Ge<sub>2</sub>Bi<sub>3</sub>SbTe<sub>8</sub> [P1, No. 1], neutral Ge antisite on the Te site (Ge<sub>Te</sub>) (site 8 of 8), 28-atom host supercell, chemical potentials taken from the elemental phases / rVV10 / formation energy: 1.8 eV
NbMoO4 [I-4m2], neutral Mo-on-Nb antisite, 30-atom cell / HSE06 (remark: doubtful: the run may have ended in a false, metastable or unconverged electronic or spin state) / density of states within about 0.4 eV of the Fermi level: 0.236 states/eV per atom